1. AgAuAs2Te2 in Cc, interstitial Ag: r2SCAN+rVV10 (remark: may include the filling of a band) binding energy for single-Ag insertion -0.80 eV